Calculated properties

At the transition-state theory on rev-vdW-DF2//r²SCAN+rVV10 (no better than guessing on published processes) level, the initial uptake of bis(ethylcyclopentadienyl)ruthenium after the inhibitor acetylacetone (enol) (100 Pa; a layer with a one-molecule gap in each cell wherever it stays) on wurtzite CoO(0001) with 5.7 bridging OH per nm² (a model of cobalt's native oxide) versus methylated amorphous SiO2 (a model of SiOCH), with 2.8 Si-CH3 and 1.4 OH per nm² (P_prec = 10 Pa) (remark: this method missed its lab check on sticking probabilities; first steps on ideal surfaces, not a film's selectivity; one patch of a glass that a learned potential made; the limits are for a further step that takes 1 s or no time; the slab may have a lower form; this approach missed its lab check on selectivity; this method nearly closes the oxide's gap; uptake on SiOCH may be too high; uptake on oxidised Co is rough) shows a lower bound of log10 of the oxidized-Co-to-SiOCH uptake-rate ratio at 150 °C of 5.4 and an upper limit of the common logarithm of the ratio of the uptake rate on oxidized cobalt to that on SiOCH at 150 °C of 8.3.